Calculated properties

4H-SiC, pair made of an arsenic-for-silicon substitution and a silicon vacancy, 4H polytype, charge -1, spin 1, on the quasi-cubic site of Si and the quasi-cubic site of Si, about C1 symmetry, nucleus: C with 3 Si at 1.83 to 1.85 Å, 3.4 Å from the atom with the most spin
functional: HSE06
¹³C isotropic hyperfine parameter a_iso: 62.8 MHz
b(¹³C) (where A∥ = a + 2b): 28.5 MHz
spin density integrated over the atom's Voronoi cell: 0.662 electrons
atomic s spin population ρs (PAW sphere): 0.029 electrons
spin-up minus spin-down p occupation in the atom's PAW sphere: 0.327 electrons

amorphous In-Ga-Zn-O (In:Ga:Zn = 5:1:6), In atom (neighbours O at 2.04, 2.05, 2.16, 2.33, 2.40 and 2.56 Å; nearest metal Ga at 2.96 Å; 2.49 Å from the defect) at interstitial H (charge 0; as H on metal; nearest metals Zn at 1.7 Å, In at 2.3 Å, In at 2.5 Å, In at 3.1 Å and Zn at 3.2 Å)
functional: r2SCAN
remark: a learned potential made the glass; the structure isn't a minimum in HSE06; this form is never the stable one in HSE06
s contribution to the local spin moment in the PAW sphere: -0.003 electrons
on-site p spin magnetisation within the PAW radius: -0.003 electrons
nd↑ − nd↓ in the atom's PAW sphere: 0.000 electrons

bare Mo(110), surface Mo atom (bonded to 10 Mo, and to Si of the adsorbate; 0.1 Å below the adsorbate-free surface's top heavy atom) beside the adsorbed product of the step SiCl4 → SiCl3* + Cl*, coverage 0.89 per nm²
functional: r2SCAN on r2SCAN+rVV10 geometries
remark: the product may have lower forms
ground-state QTAIM charge of Mo: -0.07 e
QTAIM charge of Mo in the presence of the core hole, including the hole's charge: -0.57 e

amorphous Si3N4 film surface with NH2 and NH site densities of 4.3 and 4.3 nm⁻², respectively, reaction [C3H6Cl2Si]H* + RuO4 → [C3H6Cl2Si]ORuO2(OH)* at a full inhibitor layer of trichloro(propyl)silane (bound by Si(nPr)Cl3 + H* → SiC3H7Cl2* + HCl; 2.6 per nm²), less one molecule per cell,, slab cell with a surface area of 1.16 nm²
functional: rev-vdW-DF2//r2SCAN+rVV10
remark: not checked against measurements; from a constrained structure, not a true saddle; its edge-sharing tetrahedra may be unusually reactive; one patch of a glass that a learned potential made; the slab has a lower form
transition-state energy relative to the separated reactants: 0.57 eV
activation barrier from the adsorbed state: 0.98 eV

amorphous HfO2 with 6.7 OH per nm², reaction O-H* + HfCp2Me2 → O-Hf(C5H5)Me2* + CpH (HfCp2Me2 = bis(cyclopentadienyl)dimethylhafnium) at a full inhibitor layer of (dimethylamino)trimethylsilane (bound by SiMe3(NMe2) + H* → SiC3H9* + C2H7N; 2.5 per nm²), less one molecule per cell,, 1.19 nm² cell, gas at 10 Pa
functional: transition-state theory on r2SCAN+rVV10
remark: not checked against measurements; from a constrained structure, not a true saddle; one patch of a glass that a learned potential made; with estimated vibrations
log10 A (s⁻¹), reaction from the adsorbed state, 250 °C: 11.3
log10 of the rate constant from the adsorbed state in s⁻¹ at 250 °C: -11.3

CF4 on non-crystalline Al2O3 with 7.2 F per nm², coverage 0.90 × 10¹⁴ cm⁻², molecular state
functional: HSE06-D3//r2SCAN+rVV10
remark: not checked against measurements; one small patch, and a learned potential made the glass; the surface is metastable, as it has a lower form
E_slab+ads − E_slab − E_ads,free: -0.27 eV

elementary step SiH3OCH(CH2N(CH3)2)(CH3)* → SiH3* + dmap* over Ni-terminated δ-Ni2Si(100) in the b < a < c setting, dmap: 1-dimethylamino-2-propoxide
functional: harmonic transition-state theory on rev-vdW-DF2
remark: this method missed its lab check on barriers; it probably has a faster way to split
log10(k1/s⁻¹), forward step, T = 200 °C: -2.9
log10(k1/s⁻¹), forward step, T = 300 °C: -0.2
log10(k1/s⁻¹), forward step, T = 400 °C: 1.7
log10(k_rev/s⁻¹) at 300 °C, per site at unit coverages: 0.0
log10 of the reaction probability per incident gas molecule at 300 °C: 0.0

bare C54-phase TiSi2(001), surface Ti atom (bonded to 8 Si, and to N of the adsorbate; 0.2 Å above the adsorbate-free surface's top heavy atom; one of 3 alike) beside reacted Ta(NMe2)5 (split into C8H24N4Ta (on Si and Ti) and C2H6N (on Ti)), adsorbed at an areal density of 0.64/nm²
functional: RPBE ΔSCF on r2SCAN+rVV10 geometries
remark: its lab check passed, but had no case like this; the thin slab distorts; the surface is metastable, as it has a lower form; its calibration, in a metal, may not carry over; other products may be lower
Ti 2p3/2 core-electron binding energy (CEBE) from EF on a scale anchored to one measured line: 454.22 eV